Calculated properties

ZnC2S2O6F6 (R-3)
functional: r2SCAN+rVV10
exfoliation energy: 10.6 meV/Å²
exfoliation energy: 13 meV/atom
layer ionisation energy: 7.94 eV
layer electron affinity: 1.25 eV